Relaxed structures from a DFT study of Ba on Al's site in Al7BN8 (Cm)

They can include metastable forms and reference structures, such as a clean host or a free molecule. Learned potentials proposed many of the starting structures, and made any amorphous part.

A periodic cell (Al41B6BaN48, charge +3), relaxed in DD-RSH-CAM with forces of up to 0.18 eV/Å left:
96
Lattice="9.7657 0 0.0055 4.8829 -9.1373 0.0027 -0.0177 0 -10.5579" pbc="T T T"
Al 4.998 -6.056 -10.553
Al 12.35 -7.641 -9.902
N 10.4 -7.537 -9.712
Al 2.462 -4.616 -9.689
Al 7.352 -4.413 -9.69
Al 2.509 -1.546 -9.735
N 5.527 -1.535 -9.654
Al 7.371 -1.506 -9.707
N 5.246 -7.602 -9.634
N 10.369 -4.574 -9.64
N 5.473 -4.504 -9.633
N 10.399 -1.479 -9.614
Ba 7.715 -7.559 -8.971
N 12.609 -7.801 -8.032
Al 4.606 -7.431 -7.969
Al 10.781 -7.517 -7.907
Al 4.914 -4.517 -7.894
Al 9.833 -4.519 -7.891
Al 9.708 -1.669 -7.935
Al 5.073 -1.518 -7.89
N 3.017 -4.687 -7.758
N 7.931 -4.386 -7.845
N 7.861 -1.734 -7.811
N 3.151 -1.5 -7.779
N 5.3 -9.064 -7.134
N 10.417 -9.098 -7.02
N 6.511 -8.802 -7.015
N 5.465 -6.075 -7.033
N 5.722 -3.058 -7.002
B 7.332 -3.004 -7.009
N 10.434 -3.016 -6.992
Al 7.396 -0.151 -6.98
N 10.663 -5.93 -6.947
Al 2.492 -3.077 -6.95
B 12.136 -5.648 -6.754
Al 7.166 -5.578 -6.747
B 2.735 -0.579 -6.747
N 12.747 -6.008 -5.414
N 7.864 -3.064 -5.422
N 3.094 -0.18 -5.41
Al 9.869 -9.134 -5.261
Al 4.863 -6.074 -5.264
N 8.002 -6.109 -5.275
Al 5.008 -3.046 -5.25
Al 9.76 -3.033 -5.272
N 7.973 -0.005 -5.262
Al 9.879 -6.076 -5.234
N 3.128 -3.068 -5.249
Al 9.754 0.001 -5.013
Al 7.411 -7.68 -4.428
N 5.52 -7.577 -4.394
N 10.44 -7.609 -4.428
Al 12.269 -7.609 -4.368
N 5.518 -4.595 -4.378
N 10.352 -4.522 -4.356
N 5.505 -1.513 -4.361
Al 7.36 -1.518 -4.351
N 10.415 -1.539 -4.363
Al 7.384 -4.586 -4.295
Al 2.465 -4.497 -4.304
Al 2.532 -1.625 -4.265
N 8.095 -7.947 -2.81
Al 9.871 -7.674 -2.646
N 12.897 -7.696 -2.577
Al 5.071 -7.573 -2.554
Al 9.845 -4.57 -2.571
Al 4.944 -4.498 -2.594
Al 4.948 -1.51 -2.574
N 7.979 -1.376 -2.578
N 7.915 -4.6 -2.517
N 3.047 -4.443 -2.528
N 3.04 -1.778 -2.486
Al 9.885 -1.507 -2.55
N 10.434 -6.115 -1.804
Al 12.275 -6.09 -1.762
N 5.807 -0.011 -1.788
B 7.393 -0.041 -1.774
N 5.598 -9.124 -1.726
N 5.77 -5.973 -1.733
B 2.481 -3.069 -1.737
N 10.609 -3.055 -1.735
N 5.569 -3.013 -1.724
Al 7.4 -2.934 -1.705
Al 2.561 -0.075 -1.721
B 7.255 -5.609 -1.547
N 7.905 -5.806 -0.261
N 7.908 -0.05 -0.259
Al 9.787 -6.026 -0.105
N 2.993 -3.097 -0.115
Al 5.077 -0.007 -0.05
Al 4.921 -9.114 -0.026
N 12.901 -6.047 -0.04
Al 4.881 -3.016 -0.024
N 8.057 -2.959 0.005
Al 9.92 -3.027 0.001
N 3.247 -0.141 -0.042
